Calculated properties

hybrid DFT (HSE06) predicts that interstitial O near the interface of amorphous HfO2 on amorphous InGaZn4O7 (0.1 Å into the amorphous InGaZn4O7 from interface 2, bonded to 2 O at charge +2, bonded to 1 Ga + 1 Hf + 1 Zn at charge -2) (remark: one site in one model; shallow levels aren't counted) has a q(EF = E_VBM), a-InGaZn₄O₇ of 2 e and a most stable charge state when EF lies at the CBM of a-InGaZn₄O₇ of -2 e.
HSE06 on r²SCAN geometries predicts that an O atom (bonded to 3 In; to 4 In without the defect; 2.38 Å from the defect) at an O vacancy holding one H (charge +1; as H on metal; the missing O was bonded to 4 In; nearest metals In at 2.0 Å, In at 2.5 Å, In at 2.6 Å, In at 3.4 Å and In at 4.2 Å) in amorphous phase of In-Ga-Zn-O with 10:1:1 cation stoichiometry (remark: such values missed their lab check; a learned potential made the glass) has an oxygen-17 quadrupolar coupling C_Q of 6.65 MHz.
HSE06 on r²SCAN geometries gives a Zn atom (bonded to 5 O; 3.40 Å from the defect) at an O vacancy holding one H (charge -1; as H on metal; the missing O was bonded to 1 Ga and 2 Zn; nearest metals Ga at 1.6 Å, Zn at 1.7 Å, Zn at 2.3 Å, Zn at 3.1 Å and Zn at 3.2 Å) in amorphous In-Ga-Zn oxide (In:Ga:Zn = 1:1:4) (remark: such values missed their lab check; a learned potential made the glass; metals trap two of the electrons, and in HSE06 such forms are almost never as stable as charge +1) an electric quadrupole interaction constant C_Q(⁶⁷Zn) of -20.9 MHz.
r²SCAN on r²SCAN+rVV10 geometries gives the adsorbed product of the step CCTBA → CO* + C11H10Co2O5* (CCTBA dissociates at its Co-C bond) on clean monoclinic HfO₂(1̄11) surface (adsorbate coverage of 0.76 per nm²) (remark: the product may have lower forms) a ΔE_vac (adsorbate-covered minus adsorbate-free surface) of -0.46 eV.
DFT (r2SCAN) gives an O atom (bonded to 2 In and 1 Ga; 2.80 Å from the defect) at an O vacancy holding one H (charge +1; as H on metal; the missing O was bonded to 2 In, 1 Ga and 1 Zn; nearest metals Ga at 1.9 Å, Zn at 2.1 Å, In at 2.3 Å, In at 2.7 Å and In at 3.2 Å) in amorphous In-Ga-Zn oxide (In:Ga:Zn = 3:2:1) (remark: not checked against measurements; a learned potential made the glass; without the cell's charged background, about 0.2 eV higher per unit of positive charge; with the core hole its sign may differ) an initial-state O 1s core-level binding energy shift relative to the O average in the defect-free film of 0.08 eV and an initial-state ΔBE(O 1s) vs. the same atom without the defect of 0.16 eV.
PBEsol on HSE06 geometries predicts that a Rh-on-Ga substitution in hexagonal GaN (charge 0, spin 1, about C3v symmetry, nucleus: Ga with 4 N at 1.92 to 1.95 Å, 3.22 Å from the atom with the most spin, mean of 6 alike) has a ⁶⁹Ga quadrupolar coupling constant CQ of -5.55 MHz and an atomic spin population (Voronoi partitioning) of 0.014 electrons.
r²SCAN+rVV10 predicts that the reaction Mg-O + NH3 → Mg-NH2 + H-O of one molecule with one Mg-O bond in vitreous MgSiO₃ (one representative 2.09 Å Mg–O bond, attacked Mg bonded to 5 O, leaving O bonded to 1 Si and 3 Mg at 91°, 95° and 104° to the bond, product state) (remark: a learned potential made the glass; other bonds change too) has a Mg–O distance (attacked atom to leaving atom) of 3.25 Å, a Mg(attacked)–N(molecule) distance of 2.12 Å, a N(molecule)–H(transferred) distance of 3.38 Å and a distance between the leaving-group oxygen and the transferring hydrogen of 0.99 Å.
harmonic transition-state theory on rev-vdW-DF2 gives the elementary step CO₂* → CO* + O* on Si-terminated WSi₂(112) (tetragonal phase) at an initial O* coverage of 12.9 nm⁻² (in-plane cell area 1.24 nm²) (remark: this method missed its lab check on clean surfaces' barriers; the surface itself rearranges; the layer rearranges into a higher form than its reference, and a lower one may exist; may include a further rebuilding of the surface) a 200 °C forward rate constant, log10(k/s⁻¹) of 0.3, a 300 °C forward rate constant, log10(k/s⁻¹) of 2.7, a 400 °C forward rate constant, log10(k/s⁻¹) of 4.4, a log₁₀(k_−1/s⁻¹), reverse step, per site with θ = 1 for each reacting adsorbate, T = 300 °C of -3.0 and a log10 of the unblocked reaction probability per gas-surface encounter at 300 °C (no blocking by the layer) of -8.0.
G0W0@ωB97X-D3(BJ)//ωB97X-D3(BJ) gives gaseous CoCp(NCMe) (name: (acetonitrile)(cyclopentadienyl)cobalt) (remark: not checked against measurements; a ground state's spin is unsure) a vertical ionization energy from occupied level 19 (counted from the HOMO, degenerate levels as one) of 13.5 eV, a vertical ionization energy from occupied level 20 (counted from the HOMO, degenerate levels as one) of 13.8 eV, a vertical ionization energy from occupied level 21 (counted from the HOMO, degenerate levels as one) of 13.9 eV, a vertical ionization energy from occupied level 22 (counted from the HOMO, degenerate levels as one) of 15.9 eV, a vertical ionization energy from occupied level 23 (counted from the HOMO, degenerate levels as one) of 16.0 eV and a vertical ionization energy from occupied level 24 (counted from the HOMO, degenerate levels as one) of 17.2 eV.
hybrid DFT (HSE06) predicts that missing O atom near the interface of amorphous Y₂O₃ with amorphous SiO₂ (distance to interface 1 = 3.0 Å, in a-SiO₂, Si coordination number 2) (remark: one site in one model) has a net magnetic moment (spin only) in charge state 0 of 0.00 μ_B and a shortest Si···Si separation across the vacancy, charge state 0 of 2.36 Å.
hybrid DFT (HSE06) gives the complex formed by a C-on-B substitution and a missing B atom in c-BN (charge -1, spin 1/2, about Cs symmetry, nucleus: N with 4 B at 1.56 to 1.59 Å, 2.43 Å from the atom with the most spin) a principal component of A(¹⁴N) with the smallest absolute value of 5.27 MHz, a principal component of A(¹⁴N) with the second-largest magnitude of 5.36 MHz, a principal ¹⁴N hyperfine coupling constant of largest magnitude of 12.7 MHz and a core-polarization correction to the ¹⁴N Fermi-contact hyperfine coupling of -2.22 MHz.
LAK on r²SCAN geometries predicts that an O atom (bonded to 2 Ga and 1 Zn; 2.75 Å from the defect) at an O vacancy holding one H (charge +1; as H on metal; the missing O was bonded to 1 In, 1 Ga and 1 Zn; nearest metals Ga at 1.7 Å, In at 2.3 Å, Zn at 2.4 Å, In at 3.3 Å and Zn at 3.3 Å) in amorphous phase of In-Ga-Zn-O with 2:1:2 cation stoichiometry (remark: such values missed their lab check; a learned potential made the glass) has an oxygen-17 quadrupolar coupling C_Q of 4.28 MHz.